{"formula": "NdHO", "sg": "P4/nmm, No. 129", "xc": "DFT (r2SCAN)", "mh* (ab plane) [m_e]": 0.82, "hole effective mass along c [m_e]": 0.48}
{"formula": "C10H8Br2CdI2N2", "sg": "P2_1/c, No. 14", "xc": "r²SCAN+rVV10", "hole mass along the a-axis [m_e]": 0.30}
{"formula": "RbTlMo2O8", "sg": "P-3m1, No. 164", "xc": "DFT (r2SCAN)", "mh* (ab plane) [m_e]": 4.0, "hole effective mass along c [m_e]": 6.1}
{"formula": "LaNbO4", "sg": "Cmc21", "xc": "DFT (r2SCAN)", "hole mass along the a-axis [m_e]": 1.4, "hole effective mass along c [m_e]": 9.4, "b-axis hole mass mh,b [m_e]": 21}
{"formula": "ThNI", "sg": "P4/nmm", "xc": "r²SCAN+rVV10", "mh* (ab plane) [m_e]": 0.89, "hole effective mass along c [m_e]": 5.9}
{"formula": "BaYGe4N7", "sg": "P63mc", "xc": "DFT (r2SCAN)", "mh* (ab plane) [m_e]": 5.4, "hole effective mass along c [m_e]": 1.0}
{"formula": "Ca4Mn4O11", "sg": "P21", "xc": "r²SCAN+U", "hole effective mass along c [m_e]": 8.6, "b-axis hole mass mh,b [m_e]": 15}
{"formula": "C14H20O2", "sg": "P-1, No. 2", "xc": "r²SCAN+rVV10", "hole mass along the a-axis [m_e]": 1.0, "hole eff. mass (10° from c) [m_e]": 13}